Calculations on orthorhombic Ba2GeTe4 (Ama2, No. 40) with hybrid DFT (HSE06) yield an electronic permittivity of 6.75, a refractive index of 2.60, a birefringence of 0.113, a reflectance below the gap of 0.197 and an electronic polarisability of 42.5 Å³ per formula unit.
Calculations on monoclinic Ba2Cu2HfS5 (C2/m, No. 12) with DFT (r2SCAN) yield a mean longitudinal polar phonon of 24 meV.
Calculations on tetragonal Sr6N2Te3 (I4/mmm, No. 139) with r2SCAN+rVV10 yield a highest phonon frequency of 475 cm-1, a highest longitudinal phonon frequency at gamma of 473 cm-1, a mean phonon frequency of 152 cm-1, a Debye temperature of the mean phonon frequency of 291 K, a widest phonon gap of 61 cm-1 and a zero point energy of 28.2 meV/atom.
With DFT (r2SCAN), we obtain for FeB-type titanium monosilicide (Pnma, No. 62) a resistivity rise at 300 K of 0.42 % per K, a resistivity at 77 K of 1.6 μΩ cm, a resistivity of 8nm wire along best of three axes at 300 K of 55 μΩ cm, a current weighted mean free path at 300 K of 16 nm, a Drude lifetime at 300 K of 39 fs and an electronic thermal conductivity by Wiedemann Franz at 300 K of 35 W/(m K).
With DFT (r2SCAN), we obtain for orthorhombic ZnScAlO4 (Imma, No. 74) (600 K) a cubic forces at classical thermal displacements percent of harmonic of 20, a four phonon percent of heat carrying phonons scattering of 8 and a tunnelling percent of conductivity of 11.
Calculations on ZnRuSbO6 (P42nm) with r2SCAN and HSE06 yield a highest polar longitudinal frequency of 792 cm-1.
Calculations on mobile electrons in tetragonal CoAsO4 (I4_1md, No. 109) with HSE06 + spin-orbit coupling yield a Seebeck coefficient at 300 K (doping 1e+18 per cm³) of -394 μV/K, a Seebeck coefficient at 300 K (doping 1e+19 per cm³) of -203 μV/K, a Seebeck coefficient at 300 K (doping 1e+20 per cm³) of -63 μV/K and a Seebeck coefficient at 300 K (doping 1e+21 per cm³) of -59 μV/K.
With HSE06 + spin-orbit coupling, we obtain for hole transport in monoclinic ordered Mg0.5Cd0.5Te (Cm, No. 8) a Seebeck coefficient at 900 K (doping 1e+18 per cm³) of 656 μV/K, a Seebeck coefficient at 900 K (doping 1e+19 per cm³) of 458 μV/K, a Seebeck coefficient at 900 K (doping 1e+20 per cm³) of 264 μV/K and a Seebeck coefficient at 900 K (doping 1e+21 per cm³) of 101 μV/K.